First-principles data

compound  symmetry  system  method  remark  smallest-magnitude principal component of A(²⁷Al) [MHz]  intermediate-magnitude principal component of A(²⁷Al) [MHz]  ²⁷Al principal hyperfine constant A_ii (largest in magnitude) [MHz]
α-Al2O3  R-3c  interstitial H, charge 0, spin 1/2, about S6 symmetry, nucleus: Al with 6 O at 1.85 to 1.97 Å, 3.66 Å from the atom with the most spin, mean of 6 alike  HSE06 hybrid DFT  this charge is never the stable one; the isotropic part lacks core polarization  4.06  4.27  6.16